DFT results

isolated Ni⁰–Ru⁰ atom pair, lowest-lying state found, measured from the free-atom dissociation limit | scalar-relativistic CCSD(T) (remark: not checked against measurements) | interaction energy at a separation of 0.7 Å 550.4 eV | interaction energy at a separation of 1.1 Å 66.76 eV | interaction energy at a separation of 1.4 Å 13.23 eV | interaction energy at a separation of 1.5 Å 7.178 eV | interaction energy at a separation of 1.6 Å 3.493 eV | interaction energy at a separation of 1.8 Å -0.673 eV
an isolated pair of neutral Tc and I atoms, lowest electronic state found, relative to the separate atoms | scalar-relativistic MP2 (remark: not checked against measurements) | interaction energy at a separation of 0.8 Å 643.6 eV | interaction energy at a separation of 0.9 Å 408.9 eV | interaction energy at a separation of 1 Å 267.4 eV | interaction energy at a separation of 1.1 Å 176.5 eV | interaction energy at a separation of 1.2 Å 116.1 eV | interaction energy at a separation of 1.3 Å 76.59 eV
an isolated pair of neutral Ca and Sr atoms, lowest electronic state found, relative to the separate atoms | scalar-relativistic LDA (remark: not checked against measurements) | interaction energy at a separation of 0.6 Å 788.2 eV | interaction energy at a separation of 0.7 Å 493.9 eV | interaction energy at a separation of 0.8 Å 318.8 eV | interaction energy at a separation of 0.9 Å 207.9 eV | interaction energy at a separation of 1 Å 137.7 eV | interaction energy at a separation of 1.1 Å 94.21 eV
isolated Cs⁰–Ta⁰ atom pair, lowest-lying state found, measured from the free-atom dissociation limit | scalar-relativistic LDA (remark: not checked against measurements) | interaction energy at a separation of 0.4 Å 8506.9 eV | interaction energy at a separation of 0.45 Å 5875.8 eV | interaction energy at a separation of 0.5 Å 4197.7 eV | interaction energy at a separation of 0.6 Å 2298.9 eV | interaction energy at a separation of 0.7 Å 1316.5 eV | interaction energy at a separation of 0.8 Å 780.7 eV